Calculated properties

Calculations on an In atom (bonded to 5 O; 2.76 Å from the defect) at interstitial H (charge -1; as a hydroxyl; nearest metals In at 2.5 Å, In at 2.5 Å, In at 2.6 Å, In at 2.8 Å and Ga at 3.0 Å) in indium gallium oxide (amorphous, 1 In per 1 Ga) with r2SCAN (remark: not checked against measurements; a learned potential made the glass; metals trap two of the electrons, and in HSE06 such forms are almost never as stable as charge +1; includes a lasting rearrangement of the glass; without the cell's charged background, about 0.2 eV higher per unit of positive charge; with the core hole its sign may differ) yield an In 1s XPS binding energy shift (initial-state approximation) referenced to the mean of all In sites in the defect-free film of 0.16 eV and an initial-state In 1s core-level shift (CLS) from the same atom's binding energy in the pristine structure of -0.20 eV. Calculations on a Cl atom (bonded to 3 F, and to N of the surface) of intact adsorbed ClF3 on Si(100)-(2×1):H,NH2 with one of each on every dimer and all NH2 along the same edge of the row (coverage 0.85 per nm²) with HSE06 ΔSCF on r²SCAN+rVV10 geometries (remark: not checked against measurements; at best metastable, as a reacted form is lower; less sure, as electrons probably drifted into a level that the hole pulls down) yield a Cl 2p3/2 core-level shift with respect to Cl bound to 3 F atoms in gaseous ClF3 of -5.71 eV. Calculations on the reaction HCl* → Cl* + H* on Si-terminated CoSi2(111) precovered with 5.4 N per nm² (1.12 nm² cell) with rev-vdW-DF2 (remark: this method missed its lab check on clean surfaces' barriers; the surface itself rearranges; the layer rearranges into a lower form than its reference; counts from the reactant's rearranged layer; may include a further rebuilding of the surface; the layer is metastable) yield an activation energy of the reverse reaction from the separately adsorbed products of 1.22 eV. With PBEsol + non-self-consistent spin-orbit coupling on rescaled r²SCAN geometries, we obtain for a freestanding NW (wire axis ∥ [100], D = 1.17 nm) of platinum silicide (#62) (40 atoms per repeat, as Pt20Si20, 300 K, current along the wire) (remark: not checked against measurements; partly reconstructed from the ideal cut) a Sharvin conductance of 4.40 G₀, a specific ballistic conductance Gb/A of 0.320 ×10¹⁵ S/m², a ballistic conductance per area normalized to the bulk value of 0.710 and a bulk-normalized conductivity (CRTA, same τ as bulk) of 0.263. With r²SCAN+rVV10, we obtain for a single Al adatom on clean α-Al2O3(0001) a minimum adatom–O distance in the ground-state adsorption geometry of 1.91 Å, a had at the global-minimum site (zero at the clean surface's outermost atom) of 1.12 Å, a Bader charge q in the most favorable site of 1.33 e and an adatom spin moment magnitude (Hirshfeld) at the preferred adsorption site of 0.09 Bohr magnetons. With BEEF-vdW on rescaled rev-vdW-DF2 geometries, we obtain for a single nickel solute atom on a substitutional site 2.5 Å below the (111) surface of molybdenum (remark: the same calculation in rev-vdW-DF2 missed its lab check on pure metals) a substitution energy relative to bulk Mo and ferromagnetic bulk Ni of 0.94 eV and a segregation energy ΔE_seg referenced to a like site 5.2 Å beneath the surface (negative values favour this site) of -0.05 eV. Calculations on the reaction Ga-O + NH3 → Ga-NH2 + H-O of one molecule with one Ga-O bond in a-Ga2O3 (mean over 3 typical bonds) with PBE0-D3(BJ) on r²SCAN+rVV10 geometries (remark: the same calculation in r2SCAN+rVV10 missed its lab check on reaction energies; a learned potential made the glass; the search is unsure in glasses with a metal; at some sites the attacked bond doesn't fully break; at some sites it includes a lasting rearrangement of the glass) yield an energy of reaction from the separated gas molecule and glass, negative when energetically favored of 1.11 eV. With r2SCAN, we obtain for a Ga atom (bonded to 5 O; to 4 O without the defect; 3.99 Å from the defect) at an O vacancy (charge +2; the missing O was bonded to 1 In and 2 Ga; nearest metals Ga at 1.9 Å, Ga at 2.3 Å, In at 2.5 Å, In at 3.0 Å and Ga at 3.2 Å) in amorphous In-Ga-Zn oxide (In:Ga:Zn = 2:3:1) (remark: such values missed their lab check; a learned potential made the glass) a C_Q (e²qQ/h) of ⁷¹Ga of -21.3 MHz and an electric field gradient asymmetry parameter of 0.61.